PBEsol predicts that trigonal CsZnIrCl6 [P312] (remark: doubtful) has an orientationally averaged effective hole mass (harmonic average) of 2.869 m₀.
PBEsol gives tetragonal MnCo [P4/mmm] (remark: not the ground state) a spin polarization near the Fermi level of 27.53 %.
HSE06 predicts that orthorhombic Cu2SnS2Te [Imm2] has a calculated smallest valence-to-conduction band gap at the same k-point of 1.026 eV.
DD-RSH-CAM gives tetragonal TiGeO4 [I-4] (+1.5% biaxial strain in the (001) plane) a calculated smallest valence-to-conduction band gap at the same k-point of 9.423 eV.
r²SCAN+SOC predicts that orthorhombic YNi2B2 [Fddd] (+2% uniaxial strain along [001], other dimensions held) has a calculated band-gap energy of 0.00 eV.
PET-OMat-S+D3(BJ) (machine-learned potential) gives orthorhombic CsKS [Pnma] a lowest zone-center optical phonon frequency (negative if imaginary) of 42.95 cm^-1.
rVV10 predicts that monoclinic C28H20N2O2S2 [P2_1/c] (at 1 GPa) has a lowest zone-center optical phonon frequency (negative if imaginary) of 33.87 cm^-1.
LAK gives tetragonal Hf2ZrSiO8 [P-42m] (remark: doubtful) an orientationally averaged effective hole mass (harmonic average) of 3.315 m₀.
PBEsol gives trigonal Co6PtNi2 [P-3m1] an average volume per atom of 11.1 Å³/atom.
r2SCAN gives tetragonal ordered W0.75Mo0.25O3 [I4mm] (-2% biaxial strain in the (110) plane) (remark: doubtful) an orientationally averaged effective hole mass (harmonic average) of 1.604 m₀.
Experimentally, unstrained CdSnO3 (ilmenite, R-3) has a band gap of 3.07 eV. HSE06 predicts that ilmenite cadmium metastannate [R-3] (-1.2% uniaxial strain along [1-100]) has a calculated smallest valence-to-conduction band gap at the same k-point of 2.900 eV, an energy difference ΔE with respect to the unstrained lattice of 1.069 meV per atom and a uniaxial normal stress (compression negative) of -2.188 GPa.
r2SCAN predicts that monoclinic Pd8HgGe2 [C2/m] has a N(E) within ~0.4 eV of E_F of 0.385 states/eV per atom.
PET-OMat-S+D3(BJ) (machine-learned potential) gives NaCaLuH6 [P-6] (remark: without LO-TO splitting) a highest phonon wavenumber at q = 0 (without LO–TO splitting) of 1259 cm^-1.
OFR2 predicts that monoclinic MgAg2SiSSe3 [Cm] has a m_e* of 0.17 m₀.
Measurements on MnS2 (Pa-3) find an ordered moment of 5 μB (for Mn, 4.2 K). r²SCAN+rVV10 gives rhombohedral manganese disulfide [R-3m] a largest atomic spin magnetic moment of 3.107 μ_B.
r²SCAN+rVV10 gives tetragonal GeSnO2Br2 [P4mm] an enthalpy of formation of -1.07 eV per atom.
PBEsol gives monoclinic Ag9Zn2 [C2/m] an average volume per atom of 16.2 Å³/atom.
LAK predicts that rhombohedral AgI3 [R-3m] has a calculated band-gap energy of 0.55 eV.
MACE-MPA-0 (machine-learned potential) gives hexagonal lutetium monotelluride [P-6m2] an enthalpy of formation of -1.17 eV per atom.
DD-RSH-CAM predicts that TiSb2O6F2 [P-3m1] has a calculated band-gap energy of 4.61 eV.
Experimentally, RbI (rocksalt, Fm-3m) has a band gap of 6.1 eV. SOGGA predicts that rhombohedral rubidium iodide [R3m] has a calculated band-gap energy of 3.60 eV.
r2SCAN gives triclinic C14H14Cl2HgN2O [P-1] (at 3 GPa) a m_e* of 2.31 m₀.
r²SCANh gives tetragonal KBe4As3 [P4/mmm] a calculated smallest valence-to-conduction band gap at the same k-point of 1.692 eV.
CHGNet 0.3.0 (machine-learned potential) gives BaLaNiPO6 [Cm] (remark: without LO-TO splitting) a highest phonon wavenumber at q = 0 (without LO–TO splitting) of 737 cm^-1.
mBEEF gives rhombohedral MgLa2NbO6 [R-3] (remark: doubtful: a missing or small moment may come from starting with too little spin, or none) a N(E) within ~0.2 eV of E_F of 0.446 states/eV per atom.
PBEsol predicts that trigonal Fe7Ni2 [P-3m1] has a N(E) within ~0.2 eV of E_F of 1.155 states/eV per atom, a spin polarization near the Fermi level of -65.52 %, a largest atomic spin magnetic moment of 2.611 μ_B, a MAE (positive for easy axis) of -0.016 meV per atom, a K_MCA (> 0 for an easy axis) of -0.236 MJ/m³ and an atomic orbital magnetic moment (most magnetic element) of 0.046 μ_B.
N12-SX predicts that rhombohedral Cu3AuS2 [R32] (+4.5% uniaxial strain along [0001]) has a calculated smallest valence-to-conduction band gap at the same k-point of 2.184 eV.
LDA predicts that trigonal sodium hexafluoroiridate(IV) [P-31m] (+1% biaxial strain in the (0001) plane) has a N(E) within ~0.2 eV of E_F of 0.844 states/eV per atom, a spin polarization near the Fermi level of -93.99 % and a largest atomic spin magnetic moment of 0.661 μ_B.
PBEsol+SOC predicts that orthorhombic TaPt3 [Pmmn] has a calculated band-gap energy of 0.00 eV.
SevenNet-0 (machine-learned potential) predicts that tetragonal TaW6Cu [P4/mmm] has a B_0 of 283 GPa.
r2SCAN gives orthorhombic FeAlSe3 [Cmc2_1] (remark: doubtful: it includes the strain energy of another functional's geometry) an enthalpy of formation of -0.42 eV per atom.
PBEsol gives tetragonal TiCo4Ge3 [I4/mmm] (at 9 GPa) a net magnetization of 0.29 μB per atom.